Simulation summary

Q: What does r2SCAN+U give for orthorhombic MgMn₄O₈ in Imm2?
A: The electrons per atom (filled shells, Mn 3d) is 4.8, the band centre from the valence band top (filled shells, Mn 3d) is -4.51 eV, the electrons per atom (filled shells, O 2p) is 5.0 and the band centre from the valence band top (filled shells, O 2p) is -4.00 eV.

Task: estimate the r2SCAN+rVV10 result for hexagonal Er₆MnBi₂ in P6̄2m.
Answer: elastic constant (C11) 110 GPa, elastic constant (C12) 44.6 GPa, elastic constant (C13) 41.5 GPa, elastic constant (C33) 80.4 GPa and elastic constant (C44) 48.0 GPa

Q: What does DFT (r2SCAN) give for SrCuScTeS2 in Cmcm (remark: elastically unstable)?
A: The density is 4.48 g/cm³.

Task: estimate the DFT (r2SCAN) result for tetragonal Ca₃ScIn₁₂ in P4/mmm.
Answer: interband ε2 (0.5 eV) 99, interband ε2 (0.75 eV) 64, interband ε2 (1 eV) 56, interband ε2 (1.25 eV) 49, interband ε2 (1.5 eV) 39 and interband ε2 (2 eV) 17